Calculated properties

A neutral Zr vacancy (site 2 of 2) in Zr3Cr2N5 (C2/m) (30-atom cell) was studied in r²SCAN, where its avg. 1NN radial relaxation around the defect (+ outward, − inward) equals 0.087 Å and its max. displacement of host atoms equals 0.108 Å. A neutral Si-on-S antisite defect (Si_{S}) in tetragonal AuCu2SiS4 (I-42m) (32 atoms per supercell) was studied in r²SCAN, where its avg. 1NN radial relaxation around the defect (+ outward, − inward) equals 0.058 Å and its max. displacement of host atoms equals 0.231 Å. A neutral As-on-Sb antisite (site 4 of 4) in In5GaAs2Sb4 (P1) (36-atom cell) was studied in r²SCAN, where its avg. 1NN radial relaxation around the defect (+ outward, − inward) equals -0.135 Å and its max. displacement of host atoms equals 0.137 Å. Within r²SCAN, a neutral vacancy on the Ga sublattice (V_{Ga}) (site 1 of 3) in orthorhombic Ga5Al2As7 (Imm2) (28 atoms per supercell) is found to have an avg. 1NN radial relaxation around the defect (+ outward, − inward) of -0.182 Å and a max. displacement of host atoms of 0.277 Å.